Calculated properties

Task: estimate the DFT (LDA) result for cubic Ac₂ZnSn (Fm3̄m).
Answer: density of states within about 0.2 eV of the Fermi energy 0.866 states/eV per atom and Fermi-surface average of v_F 3.740 10⁵ m/s

Q: What does SCAN give for A15 Nb₃Al (Pm3̄n) (-3% biaxial strain in the (001) plane)?
A: The density of states within about 0.2 eV of the Fermi energy is 1.084 states/eV per atom.

Experiment gives Sm (rhombohedral, R-3m) an ordered moment of 0.1 μB (for Sm).
Task: estimate the DFT-PBE result for hexagonal Sm (P6₃/mmc).
Answer: density of states within about 0.2 eV of the Fermi energy 7.021 states/eV per atom, Fermi-surface average of v_F 0.700 10⁵ m/s, degree of spin polarisation around E_F 82.17 % and largest atomic spin magnetic moment 5.708 μ_B

Q: What does LAK give for monoclinic Pd₄AuAgSn₄ (Pm) (+1.5% shear strain between [100] and [010])?
A: The density of states within about 0.2 eV of the Fermi energy is 0.303 states/eV per atom.

Q: What does DFT (LDA) give for orthorhombic ZrTi₂Zn₂Sn₂ (Fmmm) (-2% biaxial strain in the (010) plane) (remark: doubtful: the average over energy may be far from the value at the Fermi level itself, and can even change the other way)?
A: The density of states within about 0.2 eV of the Fermi energy is 0.679 states/eV per atom.

Q: What does DFT-PBEsol give for tetragonal SnCuPF (P4/mmm)?
A: The density of states within about 0.2 eV of the Fermi energy is 0.140 states/eV per atom.

Task: estimate the LDA (VWN) result for orthorhombic FeS (Pnma).
Answer: density of states within about 0.2 eV of the Fermi energy 0.728 states/eV per atom

Q: What does DFT-PBEsol give for hexagonal MnAuP (P6̄2m)?
A: The density of states within about 0.2 eV of the Fermi energy is 0.757 states/eV per atom, the degree of spin polarisation around E_F is -30.22 % and the largest atomic spin magnetic moment is 3.307 μ_B.

Task: estimate the WC result for tetragonal ZrAl₃ (at 7.5 GPa).
Answer: density of states within about 0.2 eV of the Fermi energy 0.261 states/eV per atom

Task: estimate the DFT-r2SCAN result for monoclinic ordered PtGe₀.₂₅Si₀.₇₅ (Pm).
Answer: density of states within about 0.2 eV of the Fermi energy 0.232 states/eV per atom

Q: What does DFT (LDA) give for rutile WO₂ (+3% biaxial strain in the (001) plane)?
A: The density of states within about 0.2 eV of the Fermi energy is 0.233 states/eV per atom, the E(ε) − E(0) is 41.85 meV per atom and the mean in-plane stress (negative in compression) is 20.24 GPa.

Task: estimate the DFT-PBEsol result for orthorhombic Ti₂PdAg (Pmm2).
Answer: density of states within about 0.2 eV of the Fermi energy 1.185 states/eV per atom, Fermi-surface average of v_F 2.517 10⁵ m/s, degree of spin polarisation around E_F 4.44 % and largest atomic spin magnetic moment 0.077 μ_B

Q: What does BLYP give for cubic FePtPd₂ (Fm3̄m)?
A: The density of states within about 0.2 eV of the Fermi energy is 0.894 states/eV per atom, the Fermi-surface average of v_F is 2.759 10⁵ m/s, the degree of spin polarisation around E_F is -33.80 % and the largest atomic spin magnetic moment is 3.266 μ_B.

Q: What does PBE+rVV10L give for orthorhombic VWN₂ (Pmm2)?
A: The density of states within about 0.2 eV of the Fermi energy is 0.481 states/eV per atom and the Fermi-surface average of v_F is 3.836 10⁵ m/s.

Task: estimate the DFT-PBE result for tetragonal MgLa₂Ni₂ (P4/mbm).
Answer: density of states within about 0.2 eV of the Fermi energy 0.760 states/eV per atom

Task: estimate the DFT-PBEsol result for orthorhombic LuTiNbAl (Pmm2).
Answer: density of states within about 0.2 eV of the Fermi energy 1.172 states/eV per atom and Fermi-surface average of v_F 2.391 10⁵ m/s

Task: estimate the DFT (LDA) result for trigonal Ge₂InSbTe₅ (P3m1).
Answer: density of states within about 0.2 eV of the Fermi energy 0.337 states/eV per atom

Task: estimate the DFT-PBE result for NiAs-type PtBi (P6₃/mmc).
Answer: density of states within about 0.2 eV of the Fermi energy 0.481 states/eV per atom and Fermi-surface average of v_F 8.850 10⁵ m/s

Task: estimate the AM05 result for CaCu5-type SrCu₅ (P6/mmm) (+4.5% biaxial strain in the (0001) plane, other dimensions held).
Answer: density of states within about 0.2 eV of the Fermi energy 0.442 states/eV per atom, E(ε) − E(0) 32.61 meV per atom and mean in-plane stress (negative in compression) 7.021 GPa

Q: What does DFT-PBE give for rhombohedral AgAlTe₂ (R3̄m)?
A: The density of states within about 0.2 eV of the Fermi energy is 0.355 states/eV per atom and the Fermi-surface average of v_F is 5.104 10⁵ m/s.

Task: estimate the RPBE result for rhombohedral Cd₂NF (R3̄m) (+1.5% uniaxial strain along [0001], other dimensions held).
Answer: density of states within about 0.2 eV of the Fermi energy 0.128 states/eV per atom, E(ε) − E(0) 0.832 meV per atom and σ (uniaxial, tension positive) 1.405 GPa

Task: estimate the rev-vdW-DF2 result for hexagonal NbB₂ (+2% uniaxial strain along [0001], other dimensions held).
Answer: density of states within about 0.2 eV of the Fermi energy 0.351 states/eV per atom and Fermi-surface average of v_F 8.196 10⁵ m/s

Q: What does DFT-PBE give for orthorhombic Pb₂Si (Imm2) (-1.5% uniaxial strain along [100])?
A: The density of states within about 0.2 eV of the Fermi energy is 0.208 states/eV per atom, the E(ε) − E(0) is 0.387 meV per atom and the σ (uniaxial, tension positive) is -0.366 GPa.

Q: What does SCAN give for tetragonal TiNbN₂ (P4/mmm) (+1.6% uniaxial strain along [001], other dimensions held) (remark: doubtful: the k-mesh, or the interpolation on it, may be too coarse)?
A: The density of states within about 0.2 eV of the Fermi energy is 0.473 states/eV per atom and the Fermi-surface average of v_F is 7.544 10⁵ m/s.